Calculated properties

With LDA on r2SCAN+rVV10 geometries, we obtain for the short-circuited W(110)/Pca2_1-Hf₀.₅Zr₀.₅O₂(001)/W(110) heterostructure (8 cation planes thick, ordered alloy, bcc W strained to fit the film, abrupt single-domain model, polarization counted from cubic fluorite, with W in place of all the outermost cations and 1 O added for each outermost cation at its top interface, polarized away from the top interface) (remark: not checked against measurements; the film became distorted at an interface) a shift of the top interface's electron barrier from the stoichiometric interface's of 0.62 eV.
Calculations on a shorted capacitor of polar (Pca21) Hf0.5Zr0.5O2 (111) between Ru(0001) electrodes (6 cation planes thick, ordered alloy, hcp Ru strained to fit the film, abrupt single-domain model, polarization counted from cubic fluorite, with 1/2 O added for each outermost cation at its top interface, polarized toward the top interface) with LDA on r2SCAN+rVV10 geometries (remark: not checked against measurements) yield a shift of the top interface's electron barrier from the stoichiometric interface's of 0.37 eV.